Calculated properties

compound  symmetry  system  theory  remark  result
LiF(100)  -  ligand transfer F* + Si(CH3)4 → CH3* + SiF(CH3)3, which hands CH3 to a top Li atom (originally bonded to 5 F), 1.18 nm² cell  RPBE//r2SCAN+rVV10  r2SCAN+rVV10 missed its lab check on barriers; a lower path may exist; includes a rearrangement after desorption  overall barrier (largest rise from any state to a later one, desorption included) 3.42 eV
ferroelectric orthorhombic HfO₂  -  Co interstitial, in the lowest-energy configuration along its migration path  DFT-HSE06  not checked against measurements  relaxation volume (charge 0) 8.8 Å³
cubic Mo  #229  (100) cleavage through a layer of interstitial B, boron sheet concentration 2.52/nm², equivalent to 1 in every 4 primitive planar cells, neutral supercell, split at an interlayer distance of 1.58 Å  DFT-r2SCAN  r2SCAN probably overstates the clean faces' magnetism  traction (at a rigid opening of 0.25 Å) 30.7 GPa; traction (at a rigid opening of 0.45 Å) 38.9 GPa; traction (at a rigid opening of 0.59 Å) 40.2 GPa; traction (at a rigid opening of 0.65 Å) 40.1 GPa; traction (at a rigid opening of 0.9 Å) 36.5 GPa; traction (at a rigid opening of 1.4 Å) 25.6 GPa
La₂Si₂O₇ glass  -  one Ne atom, in the limiting constriction of one cell, whose centre lies 1.87 Å from the nearest atom of the undistorted network, shortest contact 2.37 Å for Ne···O  r2SCAN on r2SCAN+rVV10 geometries  not checked against measurements; a learned potential made the glass; bonds of the glass change; the gas only turns or shifts at the saddle; counted from a lower form of the glass; a structure isn't fully relaxed; the top is approximate, as no saddle converged  barrier to diffusion (highest point of the easiest path through the glass, relative to the lowest site) 1.39 eV